We ran r2SCAN+U on BeV2O6 (P43212) and found that its relative volume change on filling with lithium is -16.8 %, its average Li insertion potential vs. Li metal is 2.87 V, its E_hull of the Li-filled phase (that phase excluded from the hull) is 91 meV per atom, its lithium uptake in atoms per formula unit is 1 and its mean lithium binding energy at interstitial sites is 2.87 eV.